DFT results

compound  space group  system  theory  result
Cr$_{3}$RbAs$_{3}$  P2$_{1}$/m, no. 11  no spin  r²SCAN+rVV10  mass density 5.11 g/cc; cohesive energy 3.20 eV/atom; DOS at the Fermi level 0.279 per eV per atom
Heusler SnPd$_{2}$Sc  -  -  DFT-r2SCAN  mass density 8.94 g/cc; decomposition energy (negative if stable) -36 meV/atom; cohesive energy 4.76 eV/atom; DOS at the Fermi level 0.42 per eV per atom